Formula, System, Theory, Remark, "Surface energy (mean of both faces, relative to the crystal and free HF at 0 K) [J m⁻²]", Formation energy relative to monoclinic P21/c bulk and gas-phase HF at 0 K [meV per cation], "Average adsorption energy E_ads per HF molecule, referenced to the clean slab (negative if favourable) [eV]"
unsupported (011) nanosheet comprising 8 cationic layers of m-HfO2 (P21/c), HF uptake: 1 per 37 Å² per face, LDA on r²SCAN+rVV10 geometries, not checked against measurements, 0.53, 154.0, -3.030